Calculated properties

We ran PBEsol on Cs2AuCuSe2 (C2/m) and found that its elastic Debye temperature is 108.6 K.
We ran LDA on SrZn2F6 (C2/m) and found that its elastic Debye temperature is 253.0 K.
When Ta3In (P4/mmm) is calculated with SG4, the elastic Debye temperature is 295.9 K.
We ran SevenNet-0+D3(BJ) (machine-learned potential) on Na5HCl4 (C2/m) and found that its elastic Debye temperature is 331.4 K.